According to PBEsol, NiSi<sub>2</sub> (Fm-3m) has a DOS within ~0.4 eV of E<sub>F</sub> of 0.324 states/eV per atom.
At the PBEsol level, the point defect Pt<sub>Rh</sub> in CrRh<sub>2</sub>Sn (P4/mmm) (1 out of 16) shows a DOS within ~0.4 eV of E<sub>F</sub> of 0.758 states/eV per atom, a spin polarisation of the electronic states near the Fermi level of 51.54 %, a net μ<sub>spin</sub> per cell of 28.49 μB and a maximum local spin moment of 3.170 μB.
At the LDA level, the point defect Li<sub>Ga</sub> (site 1 of 5) in ZnIn<sub>4</sub>Ga<sub>5</sub> (P1) (1 out of 15) shows a DOS within ~0.4 eV of E<sub>F</sub> of 0.397 states/eV per atom.
According to PBEsol, the point defect Ta<sub>Nb</sub> in NbPd<sub>3</sub>Zn<sub>2</sub> (P4/mmm) (1 out of 4) has a DOS within ~0.4 eV of E<sub>F</sub> of 0.406 states/eV per atom.
At the HSE06 level, the neutral point defect Vac<sub>Ni</sub> (site 1 of 4) in RhNi<sub>4</sub>CuAl<sub>6</sub> (Amm2) (calculated in a cell of 24 atoms) shows a DOS within ~0.4 eV of E<sub>F</sub> of 0.296 states/eV per atom.
At the optB88-vdW level, Sc<sub>3</sub>HfSn<sub>2</sub>C<sub>2</sub> (P3m1) shows a DOS within ~0.4 eV of E<sub>F</sub> of 0.339 states/eV per atom.
At the PBEsol level, the point defect Ag<sub>Pd</sub> (next to 2 As) in Pd<sub>10</sub>CdGaAs<sub>2</sub> (Pmmm) (x_Ag = 10%) (remark: doubtful: the average over energy may be far from the value at the Fermi level itself, and can even change the other way) shows a DOS within ~0.4 eV of E<sub>F</sub> of 0.222 states/eV per atom.
At the HSEsol level, the neutral point defect Vac<sub>Pt</sub> (next to 4 Nb and 8 Pt) in NbPt<sub>6</sub>Sn (P4/mmm) (calculated in a cell of 32 atoms) shows a DOS within ~0.4 eV of E<sub>F</sub> of 0.382 states/eV per atom.
At the r2SCAN level, Ni<sub>2</sub>Co<sub>5</sub>CuAl<sub>8</sub> (Amm2) shows a DOS within ~0.4 eV of E<sub>F</sub> of 0.327 states/eV per atom, a spin polarisation of the electronic states near the Fermi level of 14.35 %, a maximum local spin moment of 0.921 μB and a NiCu<sub>3</sub>Al<sub>4</sub>–NiCo<sub>3</sub>Al<sub>4</sub> mixing energy (Cmmm endmembers as reference) of -18.70 meV per atom.
According to HSE06, the neutral point defect Vac<sub>Nb</sub> in Nb<sub>3</sub>Mo<sub>13</sub> (Pm-3m) (calculated in a cell of 32 atoms) has a DOS within ~0.4 eV of E<sub>F</sub> of 0.514 states/eV per atom.
According to r2SCAN, the point defect Cd<sub>Ag</sub> in Ca<sub>4</sub>Ag<sub>2</sub>ZnGa (R-3m) (1 out of 8) has a DOS within ~0.4 eV of E<sub>F</sub> of 0.576 states/eV per atom.
At the r2SCAN level, the point defect Li<sub>Cu</sub> in Mo<sub>6</sub>IrCu (Pm-3) (1 out of 4) shows a DOS within ~0.4 eV of E<sub>F</sub> of 0.957 states/eV per atom.